DFT results

transition-state theory on rev-vdW-DF2//r²SCAN+rVV10 gives the reaction [C4H9O3P]H* + MoCl5 → [C4H9O3P]MoCl4* + HCl at a full inhibitor layer of butylphosphonic acid (bound by BuPO3H2 → PC4H10O3* + ½ H2; 5.6 per nm²), less one molecule per cell, on bare TiN(100) (1.78 nm² cell, gas at 10 Pa) (remark: not checked against measurements; an unconfirmed saddle; each molecule is taken to wait as the bound ion; with estimated vibrations) a log10 of the reactive sticking coefficient at 400 °C of -7.5.